DFT results

DFT (PBEsol) predicts that MoRu₅Si₄ (P4/mmm) (remark: without LO-TO splitting) has a highest-frequency Γ mode without LO–TO splitting of 465 cm-1.

DFT (PBEsol) predicts that BaCa₂F₆ (Immm) has an electron effective mass m* of 0.53 m0.

PET-OMAD-S (machine-learned potential) gives KAuS (Pnma) a formation enthalpy of -0.73 eV/atom.

r2SCAN+SOC predicts that HfZrSi (Ima2) has a DOS within ~0.2 eV of EF of 0.403 states/eV per atom.